formula; symmetry; case; method; remark; result
copper gallium telluride; Pm, no. 6; -; r²SCAN+D3(BJ); -; density of electronic states g(E) within roughly 0.2 eV on either side of the Fermi level 0.022 states/eV per atom
Ga3Rh2Ru; P4/mmm, no. 123; -; vdW-DF2; -; density of electronic states g(E) within roughly 0.2 eV on either side of the Fermi level 0.316 states/eV per atom
TaNi4; R-3m; -; DFT-HSE06; -; "density of electronic states g(E) within roughly 0.2 eV on either side of the Fermi level 0.422 states/eV per atom; spin polarisation in the vicinity of the Fermi level -19.07 %; largest on-site spin moment 1.157 Bohr magnetons"
sulfur; P41212, no. 92; at 4 GPa; MVS; doubtful; density of electronic states g(E) within roughly 0.2 eV on either side of the Fermi level 0.436 states/eV per atom
AlPd3; I4/mmm, no. 139; -; DFT-r2SCAN; -; "density of electronic states g(E) within roughly 0.2 eV on either side of the Fermi level 0.426 states/eV per atom; mean magnitude of the group velocity on the Fermi surface 5.854 10⁵ m/s"
SeTeZr; C2/m, no. 12; -0.8% [010] uniaxial strain; SOGGA; -; density of electronic states g(E) within roughly 0.2 eV on either side of the Fermi level 0.173 states/eV per atom
Ti3Mo5; Imm2; -; r²SCAN+SOC; -; density of electronic states g(E) within roughly 0.2 eV on either side of the Fermi level 1.084 states/eV per atom
Ba2CuP2; Cmc21, no. 36; -; DFT-PBEsol; -; density of electronic states g(E) within roughly 0.2 eV on either side of the Fermi level 0.618 states/eV per atom
CoCrMn2; Fm-3m, no. 225; +2.4% (110) biaxial strain; DFT-r2SCAN; -; "density of electronic states g(E) within roughly 0.2 eV on either side of the Fermi level 1.140 states/eV per atom; mean magnitude of the group velocity on the Fermi surface 1.830 10⁵ m/s; spin polarisation in the vicinity of the Fermi level 59.74 %; largest on-site spin moment 3.421 Bohr magnetons; μ_orb of the most magnetic element 0.011 Bohr magnetons; strain energy 2.420 meV atom⁻¹"
Ta2W3; R-3m, no. 166; -4.5% [0001] uniaxial strain; vdW-DF-cx; -; "density of electronic states g(E) within roughly 0.2 eV on either side of the Fermi level 0.514 states/eV per atom; strain energy 36.44 meV atom⁻¹; uniaxial stress (tension positive) -17.12 GPa"
CuSiP2; I-42d; -; DFT-HSE06; -; density of electronic states g(E) within roughly 0.2 eV on either side of the Fermi level 0.448 states/eV per atom
HfTi2CrC4; C2/m; -; SOGGA; -; "density of electronic states g(E) within roughly 0.2 eV on either side of the Fermi level 0.422 states/eV per atom; spin polarisation in the vicinity of the Fermi level 45.63 %; largest on-site spin moment 1.460 Bohr magnetons"